Calculated properties

Within r2SCAN+rVV10, HfTiS<sub>2</sub>Se<sub>2</sub> in P-3m1 is found to have an atomic volume of 22.2 A^3/atom.